Computed values

formula; symmetry; functional; result
Ni3SnS4; C2; r²SCAN; largest sphere-integrated spin magnetic moment 0.87 Bohr magnetons
K3Ba2UTe6; C2/m; r2SCAN+rVV10; "me* (DOS) 8.2 m0; effective density of states in the conduction band at 300 K 5.9e+20 cm⁻³; energy difference from the first conduction band to the next with the same spin 0.00 eV; hole effective mass 1.9 m0; effective hole mass for density of states calculations 3.6 m0; effective density of states in the valence band at 300 K 1.7e+20 cm⁻³"
Na5AgS3; C2/c; r²SCAN; computed min. direct gap 1.99 eV
Y4Co2Pd; Cm; r²SCAN; cell volume per atom 23.6 Å3/atom